Computed values

optB88-vdW predicts that TiTaCAl(11-20) (space group R3m) (4.6 Å thick film) has an electron work function of 4.1 eV.
PBE+D3(BJ) predicts that a sheet of 3R-NbS2 (space group R3m) (2 layers) has an electron work function of 6.1 eV.
r2SCAN+SOC gives Ti2AgCu(110) (space group P4mm) (4.5 Å thick film) an electron work function of 4.2 eV.
PBEsol gives 2H-metallic silver(0001) (12.0 Å thick film) an electron work function of 4.6 eV. As measured, Ag (fcc, Fm-3m) has a work function of 4.26 eV.